DFT results

When triclinic F8H2TlU [P-1] is calculated with r²SCAN+rVV10, the distance to the next valence band of its spin is 1.64 eV and the distance to the valence top of the other spin is 1.64 eV.
When rhombohedral Cl6Li2Zr [R-3] is calculated with r²SCAN+rVV10, the volume is 22 Å³ per atom.
When TiNiRhGe [I-4m2] is calculated with r2SCAN, the electrons per atom (filled shells, Ge 4s) is 1.4, the band centre from the Fermi level (filled shells, Ge 4s) is -10.02 eV, the electrons per atom (filled shells, Ge 4p) is 3.2 and the band centre from the Fermi level (filled shells, Ge 4p) is -4.32 eV.
When orthorhombic AgLaS2SeSr [Cmcm] is calculated with r²SCAN+rVV10 (remark: elastically unstable), the elastic constant (C44) is -14.6 GPa, the elastic constant (C55) is 26.5 GPa and the elastic constant (C66) is 33.6 GPa.
When hexagonal AlC2Hf4P [P-6m2] is calculated with r2SCAN, the band centre from the Fermi level (filled shells, P 3p) is -3.20 eV.
We ran r2SCAN on triclinic Bi2Fr2O5 [P1] and found that its distance to the next valence band is 0.46 eV.
When Fe7O8 [P-1] is calculated with r²SCAN+U, the bulk modulus is 156 GPa.
We ran r²SCAN+rVV10 on tetragonal Br5ClRb2Tc [I4mm] and found that its field gradient Vzz (Rb) is 0.40 ×10²¹ V/m², its field gradient's asymmetry (Rb) is 0.11, its quadrupole coupling size (Rb) is 1.31 MHz, its highest NQR line (Rb) is 0.655 MHz, its field gradient Vzz (Tc) is -1.58 ×10²¹ V/m² and its field gradient's asymmetry (Tc) is 0.01.